free-standing (100)-cut slab of Pbca TiO2 (brookite) containing 6 layers of metal atoms, orientation given for a 9.2 × 5.4 × 5.1 Å bulk cell, each surface with 1 NH in place of 1 O per 28 Å² by r2SCAN+rVV10 (remark: not checked against measurements) -> interlayer spacing between cation layers 1 and 2 (numbered from the surface, averaged over both faces) 2.286 Å, interlayer spacing between cation layers 2 and 3 (numbered from the surface, averaged over both faces) 2.219 Å, interlayer spacing between cation layers 3 and 4 (numbered from the surface, averaged over both faces) 2.342 Å
free pair of neutral chromium and krypton atoms, lowest-energy state found, with respect to the isolated atoms by scalar-relativistic ωB97M-V (remark: not checked against measurements) -> interaction potential at an internuclear distance of 0.25 Å 9074.7 eV, interaction potential at an internuclear distance of 0.3 Å 5962.5 eV, interaction potential at an internuclear distance of 0.35 Å 4093.4 eV, interaction potential at an internuclear distance of 0.4 Å 2788.7 eV, interaction potential at an internuclear distance of 0.45 Å 1965.5 eV, interaction potential at an internuclear distance of 0.5 Å 1434.4 eV
amorphous InGaZnO4 with a low mass density of 5.24 g cm⁻³, Zn atom (with a share of the trapped electrons; neighbours O at 1.89 and 1.95 Å; nearest metal Zn at 2.56 Å; 1.77 Å from the defect) at an O vacancy holding one H (charge -1; as H on metal; the missing O was bonded to 1 In and 2 Zn; nearest metals In at 1.7 Å, Zn at 1.8 Å, Zn at 1.9 Å, Zn at 2.5 Å and Zn at 3.2 Å) by r2SCAN meta-GGA (remark: a learned potential made the glass; metals trap two of the electrons, and in HSE06 such forms are almost never as stable as charge +1) -> ns(defect) − ns(no defect) within the same atom's sphere 0.08
clean (001)-oriented C54 TiSi2 surface, Cl atom (bonded to Hf) of intact adsorbed HfCl4, θ = 0.64 nm⁻² by RPBE ΔSCF on r2SCAN+rVV10 geometries (remark: its lab check passed, but had no case like this; the thin slab distorts; the surface is metastable, as it has a lower form; partly dissociated, with a bond stretched by over 18%) -> binding energy of the Cl 2p3/2 photoemission line (zero at the Fermi level, calibrated using one measured line) 198.45 eV
rutile GeO2 (P42/mnm), S on O's site by r2SCAN with HSE06 band edges (remark: such peaks were too low in GaN) -> peak photon energy emitted if electron capture by the +1 charge state is radiative 1.37 eV
4H-silicon carbide, S incorporated on the C sublattice, minimum-energy configuration at every charge state by HSE06 hybrid DFT (remark: not checked against measurements) -> (+1/0) charge transition level above the VBM at -1.5% hydrostatic volume change 2.755 eV, (+1/0) charge transition level above the VBM at +1.5% hydrostatic volume change 2.712 eV, ε(+1/0) − E_VBM at -2% biaxial (001) strain 2.711 eV, ε(+1/0) − E_VBM at +2% biaxial (001) strain 2.552 eV, defect level E(+1/0) − Ev in the most stable orientation, uniaxially stressed along [100] to -1% strain 2.661 eV, defect level E(+1/0) − Ev in the most stable orientation, uniaxially stressed along [100] to +1% strain 2.672 eV
breaking of the Si–N bond of Si(NH2)2-NH by a water molecule with the aid of H3PO4 in aqueous medium (silicon nitride modeled as the ring cluster Si(NH2)2NH(SiH2NH)), 3 extra explicit H2O, [etchant] = 1 M, associative pathway by ωB97M-V/SMD//B3LYP-D4 (remark: this method missed its lab check) -> Gibbs free energy of the product complex relative to the separated reactants at 25 °C -152.4 kJ/mol
amorphous HfO2 with 6.7 OH per nm², reaction O-H* + Hf(NEtMe)4 → O-Hf(NEtMe)3* + HNEtMe (Hf(NEtMe)4 = tetrakis(ethylmethylamido)hafnium) at a full inhibitor layer of aniline (bound by aniline + OH* → C6H6N* + H2O; 4.2 per nm²), 1.19 nm² cell, gas at 10 Pa by transition-state theory on ωB97M-V//r2SCAN+rVV10 (remark: not checked against measurements; a surface atom is drawn up, over an unknown barrier; an unconfirmed saddle; crowded by its periodic images; one patch of a glass that a learned potential made; with estimated vibrations) -> Arrhenius activation energy at 250 °C, relative to the adsorbed state 2.05 eV, log10 of the rate constant from the adsorbed state in s⁻¹ at 250 °C -10.4
free pair of neutral cobalt and hafnium atoms, b = 0 trajectory on the lowest electronic state found, as a function of relative translational energy by scalar-relativistic LDA (remark: not checked against measurements) -> internuclear separation at closest approach for E = 300 eV 0.835 Å, internuclear separation at closest approach for E = 1000 eV 0.635 Å, internuclear separation at closest approach for E = 3000 eV 0.4622 Å
the aqueous cleavage of the Y-O bond of Y(OH)F(H2O)-OY(OH)2(H2O) (a cluster model of Y2O3) by OH⁻, 3 further explicit waters, etchant at 1 mol/L, hydrolysis by ωB97M-V/SMD//B3LYP-D4 (remark: this method missed its lab check; includes the metal's uptake of water; the metal may hold too few waters; forms with a further bridge, which can be much lower, were left out) -> relative electronic energy of the pre-reactive complex (separated reactants set to zero) -173.2 kJ/mol, electronic barrier to Y–O bond scission measured from the separated reactants -133.6 kJ/mol, electronic energy ΔE of the product complex referenced to the free reactants -136.0 kJ/mol
Pca2₁ Hf0.5Zr0.5O2 with 3.12% Sr on cation sites, compensated by vacancies on 1.56% of O sites, one Zr16Hf15SrO63 quasi-random supercell as a single-domain (001) film, equibiaxial strain of -3%, Voigt axes set with 1 on the long axis and 3 on the polarization vector counted from the fluorite structure by r2SCAN+rVV10 (remark: functionals disagree widely) -> clamped-ion piezoelectric constant e33 0.65 C/m², internal-strain term of e33 -1.33 C/m²
Al(110) slab, initially bare, with N surface coverage of 1.1 atoms per square nanometre, in-plane supercell area: 0.90 nm2 by r2SCAN+rVV10 -> mean Bader charge before modification of surface Al bonded to 1 N of the added atoms 0.00 e, Q_Bader (mean, after modification) of surface Al bonded to 1 added N 0.69 e, mean Al–Al back-bond length before modification, for back bonds that stay intact, surface Al bonded to 1 of the added N 2.806 Å, ⟨d(Al–Al)⟩ of the intact back bonds after modification for surface Al bonded to 1 of the added N atoms 2.850 Å
substitutional P on Mo sites at the (114)[1-10] symmetric tilt grain boundary of C11b-MoSi2, solute at the most compressed Mo site of the GB, 1 atom per 0.81 nm² by r2SCAN meta-GGA (remark: not checked against measurements) -> segregation energy relative to a substitutional site in bulk MoSi2 (negative = favorable segregation) -0.90 eV
free pair of neutral hydrogen and cadmium atoms, lowest-energy spin-unrestricted solution found by scalar-relativistic r2SCAN -> ⟨S**2⟩ at r = 1.2 Å 0.75, ⟨S**2⟩ at r = 1.3 Å 0.75, ⟨S**2⟩ at r = 1.4 Å 0.76, ⟨S**2⟩ at r = 1.5 Å 0.76
gaseous Al(N(CH3)2)Cl2, N2 bath gas at 100 Pa, reactant at 10 Pa by unimolecular rate theory on CCSD(T)//PBE0-D3(BJ) (remark: the same calculation in ωB97M-V missed its lab check on main-group rates) -> log10 of the total unimolecular decomposition rate constant in s⁻¹ at 100 °C, one-step channels -10.3, log10 of the total unimolecular decomposition rate constant in s⁻¹ at 200 °C, one-step channels -5.3, log10 of the total unimolecular decomposition rate constant in s⁻¹ at 300 °C, one-step channels -2.0, log10 of the total unimolecular decomposition rate constant in s⁻¹ at 400 °C, one-step channels 0.3, temperature for a total one-step unimolecular decomposition rate of 0.01 s⁻¹ 300 °C
BN (F-43m), interstitial As, charge -1, no free-carrier scattering, 1e20 defects/cm³ by HSE06 (partly with r2SCAN force constants) + T-matrix and Boltzmann transport (remark: the same calculation in r2SCAN missed its lab check on dopants that give free carriers; the defect's scattering is probably a little low; from a small supercell, whose images affect the defect strongly) -> κ_lat at 300 K with boundary scattering (L = 20 nm) 48.8 W/m·K, κ_lat at 300 K with boundary scattering (L = 100 nm) 99.8 W/m·K, κ_lat at 300 K with boundary scattering (L = 1000 nm) 158 W/m·K
Si(100)-(2×1), with one H on each dimer atom, reaction HfCp(OMe)3 → Hf(C5H5)(OMe)2* + OMe* (opening one of the surface's Si-Si bonds; HfCp(OMe)3 = (cyclopentadienyl)trimethoxohafnium), 1.18 nm² cell, gas at 10 Pa by transition-state theory on HSE06-D3(BJ)//r2SCAN+rVV10 (remark: r2SCAN+rVV10 missed its lab check on sticking probabilities; a lower path may exist; with estimated vibrations) -> log10 of the rate constant from the adsorbed state in s⁻¹ at 250 °C -9.2
P42/nmc tetragonal HfO2:(Nb,N), Nb on 12.5% of cation sites, N on 6.25% of anion sites, zero pressure, one Hf28Nb4O60N4 SQS by DFT (PBEsol) (remark: not checked against measurements; the tetragonal cell is distorted, and is tetragonal only on average) -> average ion-clamped dielectric constant ε∞ 5.59
I⁺ + Ag + 2e⁻ channel in the electron ionization of gas-phase AgI by B2GP-PLYP-D3(BJ)//ωB97X-D3(BJ) (remark: not checked against measurements; includes a large, rough spin-orbit shift) -> thermochemical threshold at 0 K 12.64 eV
hafnon (hafnium silicate), F incorporated on the O sublattice by r2SCAN with HSE06 band edges (remark: this method missed its lab check) -> highest stable defect charge state 1 e, lower end of the stable charge-state range -1 e
Si at the Σ5 (210)[001] symmetric tilt grain boundary in bcc W, one solute atom per 0.90 nm² by r2SCAN meta-GGA (remark: only its sign was checked against measurements) -> free-surface minus interface segregation energy per solute atom (Rice-Wang, negative = embrittling), with the most stable site on either fracture surface -0.66 eV, change in ideal work of separation per area, solute in its most stable free-surface site on either side -0.12 J/m2
reaction of the HF2⁻ ion with Si(GeH3)2F-H (a cluster model of SiGe) in water that breaks the Si-H bond, 3 extra explicit H2O, [etchant] = 1 M, associative pathway by ωB97M-V/C-PCM//B3LYP-D4 (remark: this method missed its lab check; no saddle was found, so a constrained structure stands in for it) -> Gibbs energy of activation for TS1 measured from the separated reactants (Si-F formation and H transfer, 25 °C) 33.9 kJ/mol
the gas-phase dissociation MgCl(OiPr) → Mg(OiPr) + Cl by r2SCAN-D4//ωB97X-D3(BJ) (remark: not checked against measurements) -> dissociation energy at 0 K 4.71 eV
isolated slab with 5 metal-atom layers built from bulk P21/c Hf0.5Zr0.5O2 in the (-111) orientation, cations ordered in alternating Hf and Zr planes, 1 NH3 per surface, in-plane cell area 44 Å² by r2SCAN+rVV10 (remark: not checked against measurements) -> interlayer relaxation between cation layers 1 and 2 relative to the bulk (numbered from the surface, averaged over both faces) 0.3 %, interlayer relaxation between cation layers 2 and 3 relative to the bulk (numbered from the surface, averaged over both faces) -0.1 %